## Sc3Ru2Co in Cmmm, (010) surface, 6.6 Å film
HSE06 results
E_vac − E_F: 4.30 eV

## GaRu2V2 in Cmcm, orthorhombic, (001) face, 8.3 Å thick film
r2SCAN+SOC results
E_vac − E_F: 4.81 eV

## CaGaPt in P-6m2, hexagonal, (11-20) face, 6.4 Å thick film
MS-PBEl results
DOS within ~0.2 eV of E_F: 0.611 states/eV per atom

## AlGaIn2Se6 in C2/c, monoclinic, (001) face, 5.3 Å thick film
HISS results
remark: doubtful: it includes the strain energy of another functional's geometry
specific surface energy: 0.11 J/m2

## Pd2S3 in Pmmn
HISS results
calculated bandgap energy: 1.65 eV

## Mn8N, (111) film, about 8 Å thick, with Ni for the outermost Mn
r²SCAN results
magnetic moment: 1.69 μB per atom

## Mo2Nb3Si2V in Pmm2, orthorhombic
PBEsol+DMFT results
max. long-lived d moment (PM state): 0.223 Bohr magnetons
largest instantaneous d-shell moment m_inst: 1.866 Bohr magnetons
quasiparticle mass enhancement 1/Z: 1.148

## O2V in I4/m, tetragonal, (100) face, 10.0 Å thick film
LDA results
magnetic moment: 0.33 μB per atom

## Ba2N3V in Cmcm, orthorhombic, sulfur incorporated on the nitrogen sublattice (S_N) (6-fold site), site fraction 1/18
r²SCAN results
lattice parameter a: 11.91 angstrom
lattice parameter b: 6.600 angstrom
unit-cell edge length c: 6.027 angstrom
mean dopant-site bond length (CN = 2): 2.240 angstrom
ΔV_atom/V_atom: 3.523 %

## AsLi3 in P63/mmc, hexagonal, (0001) face, 15.6 Å thick film
PBEsol+D3(BJ) results
specific surface energy: 0.89 J/m2

## Hf2S in P63/mmc, hexagonal, (11-20) face, 8.4 Å thick film
BEEF-vdW results
remark: doubtful: it includes the strain energy of another functional's geometry
specific surface energy: 1.92 J/m2

## AlCu2Y3 in P4/mmm, tetragonal, (110) face, 7.3 Å thick film
PBEsol results
specific surface energy: 1.25 J/m2

## IrRh5VW in Amm2, orthorhombic
PBEsol results
DOS within ~0.4 eV of E_F: 0.658 states/eV per atom
Hill-averaged shear modulus G_H: 166.5 GPa
polycrystalline Young's modulus (Hill): 424.8 GPa
max. Γ phonon freq. (computed cell): 262.3 cm^-1
enthalpy of mixing ΔH_mix from the Amm2 end members W2IrRh5 and V2IrRh5: -3.500 meV atom⁻¹
Poisson's ratio (Voigt–Reuss–Hill average): 0.276

## Ag2Ba2Se3 in P-1, triclinic, cadmium incorporated on the silver sublattice (Cd_Ag) (site 2 of 2), site fraction 1/8
HSE06 results
energy of substitution: 0.83 eV

## Ti3C2Si in P63/mmc, Zr substituting for Ti (3-fold site), 1 in 24
r²SCAN results
energy of substitution: 0.36 eV

## Sc2Te3 in P21/m, (010) surface, 4.1 Å film
WC results
calculated bandgap energy: 1.29 eV

## C14 TiZn2 in P63/mmc, hexagonal
HSE06 results
calculated bandgap energy: 0.00 eV

## BaCu2Ge6Sr in Amm2, orthorhombic
HSE06 results
calculated bandgap energy: 0.00 eV

## Hf2NiPtSi2 in R3m, rhombohedral
r2SCAN-L results
calculated bandgap energy: 0.86 eV

## O5PRh in C2/c, monoclinic, neutral phosphorus interstitial (P_i), 28-atom simulation cell, with respect to the elemental phases
r2SCAN-L results
remark: doubtful: it includes the strain energy of another functional's geometry
ΔE_f: -3.55 eV

## BrCoS in C2/m, monoclinic
rev-vdW-DF2 results
E_f: -0.60 eV per atom

## LiYbO2, (001) film, about 7 Å thick, with Fe for the outermost Yb
HSE06 results
magnetic moment: 0.75 μB per atom

## RuSi7Ge8 in Cm, close pair
r²SCAN results
minimum Ru–Ru separation: 3.866 angstrom

## Al7Ca3Mg2 in C2/m, monoclinic, gallium incorporated on the aluminum sublattice (Ga_Al) (6-fold site), site fraction 1/21
HSE06 results
energy of substitution: -0.11 eV